DFT results

- Ag2 Ru1 Zn5 in Fmmm: LDA (remark: doubtful) density of states within about 0.4 eV of the Fermi energy 0.371 states/eV per atom
- Ni6BSi2 in P31m: HSEsol density of states within about 0.4 eV of the Fermi energy 0.278 states/eV per atom
- Ir4Pd5 in I4/mmm: PBEsol density of states within about 0.4 eV of the Fermi energy 1.382 states/eV per atom
- omega-phase Ti: MS1 density of states within about 0.4 eV of the Fermi energy 1.018 states/eV per atom